Within LDA, wurtzite-phase Al0.83Sc0.17N in which 2.08% vacancies on the cation sublattice are compensated by 2.08% vacancies on the nitrogen sublattice (cell relaxed to zero stress, single Al39Sc8N47 SQS, lowest-energy polarization inversion path found with no imposed uniformity, 48 f.u.) (remark: not checked against measurements) is found to have a switching barrier Eb of 65.7 meV per formula unit.
Within HSE06 on r2SCAN+rVV10 geometries, Sn-doped polar orthorhombic (Pca2_1) ZrO2 with Sn on 6.25% of the cation sites and uncompensated vacancies on 1.56% of the O sites (fully relaxed at zero stress, one Zr30Sn2O63 special quasirandom structure, uniform switching path that exchanges the polar and spacer layers) (remark: not checked against measurements) is found to have a switching barrier Eb of 42.3 meV per formula unit.
ZrO2 in the polar orthorhombic Pca2_1 phase (+3% biaxially strained (001) film, homogeneous polarization reversal, O ions traversing the metal planes, Pbcm path) was studied in HSE06 on r2SCAN+rVV10 geometries (remark: not checked against measurements), where its switching barrier Eb equals 193.3 meV per formula unit.
polar orthorhombic (Pca21) HfO2 with Y on 12.5% of the cation sites and Ta on 12.5% of the cation sites (fully relaxed at zero stress, one Hf24Y4Ta4O64 special quasirandom structure, uniform switching path that exchanges the polar and spacer layers) was studied in r2SCAN+rVV10 (remark: not checked against measurements; another path to the same state is lower), where its switching barrier Eb equals 70.3 meV per formula unit.
wurtzite-phase GaN in which 4.17% vacancies on the cation sublattice are compensated by 4.17% vacancies on the nitrogen sublattice (Ga46N46 cell relaxed to zero stress, spatially uniform P reversal passing through the layered hexagonal configuration) was studied in LDA (remark: not checked against measurements), where its switching barrier Eb equals 365.3 meV per formula unit and its ΔE(reversed − initial), same dopant site occupancy equals 0.1 meV per formula unit.
polar orthorhombic (Pca21) ZrO2 with Lu on 6.25% of the cation sites and Nb on 6.25% of the cation sites (zero pressure, single Zr28Lu2Nb2O64 SQS realization, uniform (no nucleation or domain walls) switching through the tetragonal phase) was studied in r2SCAN+rVV10 (remark: not checked against measurements), where its switching barrier Eb equals 35.8 meV per formula unit, its ΔE(reversed − initial), same dopant site occupancy equals -2.2 meV per formula unit and its c-axis spontaneous polarization, half the polarization change on switching equals 53.7 μC cm⁻².
Lu-doped wurtzite AlN with Lu on 8.33% of cation sites ((0001) thin film, in-plane biaxial strain +2%, one Al44Lu4N48 quasirandom supercell, homogeneous ferroelectric switching along the path through the planar h-BN-like configuration) was studied in LDA (remark: not checked against measurements), where its switching barrier Eb equals 224.8 meV per formula unit, its ΔE(reversed − initial), same dopant site occupancy equals 0.2 meV per formula unit and its c-axis spontaneous polarization, half the polarization change on switching equals 118.1 μC cm⁻².
wurtzite AlN with La on 8.33% of the cation sites ((0001) film at +1% biaxial strain, one quasi-random Al44La4N48 cell, lowest unconstrained path found for polarization reversal in 48 formula units) was studied in LDA (remark: not checked against measurements), where its switching barrier Eb equals 61.9 meV per formula unit.